DFT results

rubidium hydrosulfide (RbHS) (P4/nmm) by r²SCAN => enthalpy of formation -0.88 eV per atom; vs experimental value: RbHS (R-3m): formation enthalpy = -62.4 kcal/mol (298 K)